First-principles data

Crystal, System, Method, Remark, Minimum N-W distance between adsorbate N and surface W [Å]
"NH2 adsorbed on bare tetragonal W2N(001), of the β-Mo2N type", "coverage 0.68 per nm², intact", vdW-DF2, "the surface is metastable, as it has a lower form", 2.23